Computed values

tetragonal SrMnIn2 (P4/nmm, #129) / DFT-PBEsol / volume: 27.4 Å³/atom
hexagonal MgZnO2 (P-6m2, #187), -0.5% equibiaxial strain in (10-10) / DFT (LDA) / volume: 10.7 Å³/atom
orthorhombic Li12Sc4SO11 (Amm2, #38) / DFT-PBEsol / lowest optical phonon at the zone centre (negative if imaginary): -193.6 cm⁻¹
trigonal In2AlAsSb2 (P3m1, #156), P = 6 GPa / SevenNet-l3i5+D3(BJ) (machine-learned potential) / volume: 28.1 Å³/atom
orthorhombic CrVO4 (Cmmm, #65), starting from the P2/m structure / DFT-PBE / energy of formation: -2.15 eV/atom
tetragonal Bi2O2Se (I4/mmm, #139), under uniaxial strain of -0.75% in the [001] direction / DFT-PBEsol / energy relative to the unstrained cell: 0.346 meV/atom / uniaxial stress, positive in tension: -0.798 GPa
tetragonal TiCoAl2 (P4/mmm, #123) / DFT-PBE / volume: 13.9 Å³/atom
rhombohedral Fe3AlO6 (R3, #146), +1.6% axial strain along [0001] at fixed cross-section / DFT-PBE (remark: doubtful) / mean electron mass: 3.81 m_e